DFT (PBEsol) predicts that the (100) surface plane of Mg4Bi2N (magnesium bismuth nitride) [#139] (10.9 Å film) has a specific surface energy of 0.7 J m⁻².